Calculated properties

According to DFT-r2SCAN, C on O's site next to Si on Hf's site in monoclinic HfO2 (P21/c) (charge +2, at a 3-fold site of O, C1 symmetry, local vibrational mode: the highest of 2) (remark: its lab check passed, but had no case like this) has a change in harmonic wavenumber when the defect's carbon-12 atom is replaced by carbon-13 of -26.5 cm⁻¹, a change in harmonic wavenumber when the defect's silicon-28 atom is replaced by silicon-30 of -2.7 cm⁻¹ and a harmonic isotopic shift on replacing ¹⁶O with ¹⁸O at a site 1.43 Å from the defect's C of -9.4 cm⁻¹. According to transition-state theory on r2SCAN+rVV10, the reaction O-[C3H9Si]* + TaCl5 → O-TaCl4* + [C3H9Si]Cl at a full inhibitor layer of (dimethylamino)trimethylsilane (bound by SiMe3(NMe2) + H* → SiC3H9* + C2H7N; 2.8 per nm²), less one molecule per cell, on amorphous SiO2 with 4.1 OH per nm² (1.45 nm² cell, gas at 10 Pa) (remark: not checked against measurements; one patch of a glass that a learned potential made; the slab has a lower form; with estimated vibrations) has a log10(ν / s⁻¹) of the reaction out of the adsorbed state at 400 °C of 13.2 and a lg(k/s⁻¹) for the reaction starting from the adsorbed state, 400 °C of -0.4. According to RPBE//r2SCAN+rVV10, the reaction SiMe3(NMe2) → SiMe3* + NMe2* (SiMe3(NMe2) = (dimethylamino)trimethylsilane) on clean CoSi2(111) surface with Si-Co-Si trilayer termination (1.10 nm² cell) (remark: not checked against measurements) has a reaction energy from the separated reactants to the adsorbed products of 1.00 eV. At the RPBE//rev-vdW-DF2 level, SiH2Br2_ads → SiH2Br_ads + Br_ads on silicon-terminated NbSi2(10-12) (remark: it probably has a faster way to split) shows an energy barrier for the surface reaction from the adsorbed initial state of 0.13 eV and a transition-state energy referenced to the vapor-phase reactant of 0.05 eV. According to DFT-PBEsol, a single Nb adatom on a 1-ML pseudomorphic Nb film on Mo(110) (remark: the same calculation in r2SCAN+rVV10 missed its lab check on metal adatoms; the added element's arrangement is assumed) has an adatom adsorption energy E_ads (gas-phase atom as zero, negative if bound) of -5.684 eV. At the PBEsol ΔSCF on r2SCAN+rVV10 geometries level, a C atom (bonded to 3 H and C; one of 2 alike) of intact adsorbed 3-hexyne on Ru(0001), with a quarter layer of O in hcp hollows (2×2) (coverage 0.99 per nm²) (remark: not checked against measurements) shows a core-level C 1s binding-energy shift (relative to C bonded to 3 H and C in gaseous hexyne, after adding the adsorbate-free surface's work function) of -0.99 eV. According to CCSD(T)//ωB97X-D3(BJ), the reaction Cr(OH)(g) → Cr(g) + OH(g) (remark: not checked against measurements) has a 0 K bond dissociation energy of 3.76 eV. According to scalar-relativistic PBE0, the isolated neutral H–Bi diatomic system (lowest electronic state found, relative to the separate atoms) (remark: not checked against measurements) has a pair interaction energy at an interatomic distance of 0.3 Å of 568.5 eV, a pair interaction energy at an interatomic distance of 0.35 Å of 395.2 eV, a pair interaction energy at an interatomic distance of 0.4 Å of 281.6 eV and a pair interaction energy at an interatomic distance of 0.45 Å of 204.6 eV. At the TASK level, interstitial O near the interface of amorphous Al2O3 on amorphous InGaZnO4 (5.3 Å into the amorphous InGaZnO4 from interface 2, bonded to 1 Ga + 1 O + 1 Zn at charge +2, bonded to 1 Ga + 2 In at charge -2) (remark: one site in one model; a metastable level in HSE06; the glass itself may hold the carrier; not converged with the cell's size; its depth differs with its charge; the same calculation in HSE06 missed its lab check) shows a -1/-2 CTL referenced to the VBM of amorphous InGaZnO4 of 0.54 eV. At the r2SCAN ΔSCF on r2SCAN+rVV10 geometries level, a surface Si atom (bonded to H and 3 Si; 2.0 Å below the adsorbate-free surface's top heavy atom) beside reacted F2 (split into 2 × F (on Si)) on Si(110):H with a single H on every topmost Si atom (coverage 0.80 per nm²) (remark: other products may be lower) shows a binding energy E_b of the silicon 2p3/2 level with respect to the vacuum level of the surface without adsorbates (calibrated to one measured line) of 104.08 eV, a Si 2p3/2 CLS relative to the substrate component of 0.19 eV, a Si 2p3/2 initial-state shift vs. the substrate line of 0.00 eV and a final-state term of ΔE_B(Si 2p3/2) relative to the substrate peak of 0.19 eV. At the DLPNO-CCSD(T)/CBS//B3LYP-D4 plus ωB97M-V/SMD solvation level, the aqueous oxidation of the Si-Si bond of SiH3-SiH3 (a cluster model of silicon) by H2SO5 (3 further explicit waters, etchant at 1 mol/L, its parts already together, one-step oxidation) (remark: this method missed its lab check) shows a Gibbs free energy of association of the separated reactants into the reactant complex at 25 °C of 29.9 kJ/mol, a Gibbs energy of the transition state relative to the separated reactants (2 Si-O bonds form, Si-Si breaks, O-O breaks and 2 H transfers, 25 °C) of 123.7 kJ/mol and a Gibbs free energy of the product complex relative to the separated reactants at 25 °C of -486.7 kJ/mol. At the RPBE//rev-vdW-DF2 level, CHNC on the (111) surface of nickel (remark: the same calculation in rev-vdW-DF2 missed its lab check) shows an E_f [CH4(g)/NH3(g)/H2(g) reference] of 4.94 eV. At the r2SCAN on r2SCAN+rVV10 geometries level, reacted HCl (split into Cl (on Ta) and H (on Ta)) on bare cubic TaN(100), distorted (coverage 0.65 per nm²) (remark: the thin slab distorts; the surface is metastable, as it has a lower form; other products may be lower) shows an adsorbate-modified work function of 3.91 eV. At the transition-state theory on rev-vdW-DF2//r2SCAN+rVV10 level, the reaction Hf(OtBu)4 → C16H35HfO4* + H* (by C-H scission; Hf(OtBu)4 = tetrakis(tert-butoxo)hafnium) at a full inhibitor layer of butylphosphonic acid (bound by BuPO3H2 → PC4H10O3* + ½ H2; 5.4 per nm²), less one molecule per cell, on bare Cu(111) (1.48 nm² cell, gas at 10 Pa) (remark: not checked against measurements; a surface atom is drawn up, over an unknown barrier; from a constrained structure, not a true saddle; the final products' energy is unknown; the inhibitors move aside, over an unknown barrier; the reference layer relaxed to a lower form; with estimated vibrations) shows a log10 of the site-normalized net reaction rate in s⁻¹ at 150 °C, with competing channels neglected of -38.3, a log10 of the site-normalized net reaction rate in s⁻¹ at 250 °C, with competing channels neglected of -32.1 and a log10 of the site-normalized net reaction rate in s⁻¹ at 350 °C, with competing channels neglected of -27.8. According to LC-ωPBE-D3(BJ)/SMD//B3LYP-D4, the aqueous cleavage of the Si-Br bond of Si(SiH3)3-Br (a cluster model of silicon after a halogen's etch) by water (helped by NH4⁺) (3 further explicit waters, etchant at 1 mol/L, associative path) (remark: this method missed its lab check) has a largest free energy barrier at 25 °C measured from the reactants or any preceding minimum of 37.7 kJ/mol and a log10(k_Eyring/s⁻¹) per bond at 25 °C with 1 mol/L etchant of 6.2. At the ωB97M-V without VV10//ωB97X-D3(BJ) level, gaseous Ir(acac) (name: (acetylacetonato)iridium) (remark: not checked against measurements) shows a static isotropic electronic polarizability α_iso of 17.3 Å^3. According to HSE06 (partly with r2SCAN force constants) + T-matrix and Boltzmann transport, Cd on Si's site in 3C-SiC (F-43m) (charge -2, no free-carrier scattering, 1e20 defects/cm³) (remark: the same calculation in r2SCAN missed its lab check on dopants that give free carriers; the defect's scattering is probably a little low; from a small supercell, whose images affect the defect strongly) has a mean defect scattering rate of 2 THz phonons of 1.2 ns⁻¹, a mean defect scattering rate of 3 THz phonons of 19 ns⁻¹, a mean defect scattering rate of 4 THz phonons of 650 ns⁻¹, a mean defect scattering rate of 6 THz phonons of 68 ns⁻¹, a mean defect scattering rate of 8 THz phonons of 71 ns⁻¹ and a mean defect scattering rate of 12 THz phonons of 91 ns⁻¹. According to DFT-PBEsol, interstitial N in a stack of monoclinic HfO2(001) between TiN(111) electrodes (1.4 Å from the electrode's outer plane at interface 1, 6.3×10¹³ per cm²) (remark: one site in one model; the oxide holds a little charge at the Fermi level; only its sign was checked against measurements) has a change in the barrier to electrons at the gate electrode (positive when the effective work function goes up) of -0.02 eV. According to DFT-r2SCAN, a V_O filled by one H in amorphous Ga-Zn-O, Ga:Zn = 1:2 (charge +1, with H bonded to Ga at 1.73 Å, Zn at 1.82 Å, and 2.55 Å from the nearest O) (remark: a learned potential made the glass; this method's wavenumbers just missed their lab check) has a highest-frequency H vibrational mode (harmonic) of 1348 cm⁻¹ and a Bader charge on H of -0.48 e. According to r2SCAN+rVV10, perovskite-type SrZrO3 ((001) film at 0% biaxial strain, space group Pnma, pseudocubic axes a ≤ b) (remark: not checked against measurements) has a cell parameter a of 4.100 angstrom, a b-axis lattice constant of 4.100 angstrom, a unit-cell edge length c of 4.102 angstrom, a V/Z of 68.96 Å^3, an average M–X–M angle between connected octahedra of 155.7 deg and a maximum lattice angle deviation from 90° of 0.4 deg. According to DD-r2SCAN, a Mn_Ga center in wurtzite GaN (net spin 3 μB at charge +1 and 4 μB at charge 0) has a (+/0) charge transition level above the VBM of 1.03 eV and a (+/0) charge transition level below the CBM of 2.66 eV. According to r2SCAN + Landauer transport, a symmetric Σ5 [001] tilt grain boundary on the (310) plane of CsCl-type RuAl containing Ni in place of Al (1.18 solute atoms per nm²) (remark: this method missed its lab check on pure metals' clean boundaries; what a magnetic solute adds depends strongly on the functional; the functionals differ on the solute's moment; may not be converged) has a specific resistance of the spin-up channel of 5.01 fΩ m² and an AR_↓ of 4.89 fΩ m². According to ωB97M-V//ωB97X-D3(BJ), the gas-phase dissociative electron attachment e⁻ + Mo(NtBu)(NMe2) → Mo(NMe2) + NtBu⁻ (remark: not checked against measurements) has a thermochemical threshold at 0 K of 4.33 eV. According to DFT (LDA), polar orthorhombic (Pca21) Hf0.5Zr0.5O2 with Mg on 3.12% of the cation sites and compensating vacancies on 1.56% of the O sites ((111) film at 0% biaxial strain, one quasi-random Zr16Hf15MgO63 cell, single domain, axis 1 the long one and 3 along the polarization as counted from fluorite) (remark: not checked against measurements) has an elastic stiffness C11 of 392 GPa, an elastic stiffness C22 of 394 GPa, an elastic stiffness C33 of 387 GPa, an elastic stiffness C23 of 135 GPa, an elastic stiffness C13 of 128 GPa and an elastic stiffness C12 of 159 GPa. At the HSE06 (partly with r2SCAN force constants) + T-matrix and Boltzmann transport level, a Sn_Al center in α-Al2O3 (charge +1, no free-carrier scattering, 1e20 defects/cm³, averaged over directions) (remark: the same calculation in r2SCAN missed its lab check on dopants that give free carriers; the defect's scattering is probably a little low) shows a lattice thermal conductivity κ_L at 200 K of 45.4 W m⁻¹ K⁻¹, a lattice thermal conductivity κ_L at 400 K of 20.9 W m⁻¹ K⁻¹ and a lattice thermal conductivity κ_L at 600 K of 14.2 W m⁻¹ K⁻¹. At the r2SCAN+rVV10//rev-vdW-DF2 level, Ti(C2H5)CpCl2 adsorbed on Al-terminated Al3Ti(110) (remark: the same calculation in rev-vdW-DF2 missed its lab check; a bond is so stretched that an adsorbate may be little more than its pieces) shows a formation energy w.r.t. Ti(s) + CH4(g) + HCl(g) + H2(g) of 3.22 eV. According to r2SCAN with HSE06 band edges, Sn on B's site in BN (F-43m) (remark: a further charge may be stable; this method missed its lab check) has a maximum stable charge state, q_max of 1 e and a lowest stable charge state of 0.00 e. According to ωB97M-V//ωB97X-D3(BJ), the gas-phase reaction WCl5(OH)⁻ → WCl4(OH) + Cl⁻ (remark: not checked against measurements; far from the other functionals) has an E_diss at 0 K of 2.49 eV. According to RPBE ΔSCF on r2SCAN+rVV10 geometries, a surface W atom (bonded to H and 10 W, and to C of the adsorbate; 0.1 Å above the adsorbate-free surface's top heavy atom) beside intact adsorbed SiMe3(NHSiMe3) on bare W(110) (coverage 0.88 per nm²) (remark: its lab check passed, but had no case like this; at best metastable, as a reacted form is lower) has a BE(W 4f7/2) relative to the Fermi edge with single-line experimental calibration of 31.23 eV and a W 4f7/2 CLS relative to the substrate component of -0.16 eV. At the ωB97M-V//ωB97X-D3(BJ) level, the gas-phase ligand exchange IrCp(CO)2 + AlCl3 → IrCl(CO)2 + AlCpCl2 (remark: not checked against measurements) shows an enthalpy change of the reaction at 298 K of 155.7 kJ/mol, a Gibbs free energy of reaction at 100 °C and 1 bar of 142.6 kJ/mol, a Gibbs free energy of reaction at 200 °C and 1 bar of 139.3 kJ/mol, a Gibbs free energy of reaction at 300 °C and 1 bar of 136.0 kJ/mol and a Gibbs free energy of reaction at 400 °C and 1 bar of 132.8 kJ/mol. At the r2SCAN+rVV10 level, an antipolar Pbca Hf0.5Zr0.5O2 (001) slab in vacuum (8 cation layers) (indexed on a 10.0 × 5.2 × 5.1 Å cell, Hf and Zr in alternate planes, bare) (remark: not checked against measurements; the k-mesh can miss a band edge) shows an EA (bulk band edge, mean of both faces) of 2.78 eV. According to DFT-r2SCAN, an O atom (bonded to 3 In and 1 Ga; 3.23 Å from the defect) at an O vacancy holding one H (charge -1; as H on metal; the missing O was bonded to 1 In, 1 Ga and 1 Zn; nearest metals In at 1.9 Å, Ga at 2.1 Å, Zn at 2.1 Å, Ga at 2.8 Å and Ga at 3.2 Å) in amorphous InGaZnO4 (remark: not checked against measurements; a learned potential made the glass; it may ionize in a larger cell; metals trap two of the electrons, and in HSE06 such forms are almost never as stable as charge +1; without the cell's charged background, about 0.2 eV higher per unit of positive charge; with the core hole its sign may differ) has an initial-state chemical shift of the O 1s binding energy from its mean in the defect-free film of 0.58 eV and a defect-induced initial-state shift in the O 1s binding energy of the same atom of 0.33 eV.